Calculated properties

Q: What does r2SCAN-D4/SMD//B3LYP-D4 with 12 explicit outer waters give for the formation of [SiO(C2H5O2)(OH)2]⁻ and H2O from [SiO(OH)3]⁻ and C2H6O2 in aqueous media (ligand, in any protonation state: ethylene glycol) (remark: not checked against measurements, and ωB97M-V/SMD's mean absolute error on binding constants is 1.8 log units)?
A: The log K at 25 °C is -0.1.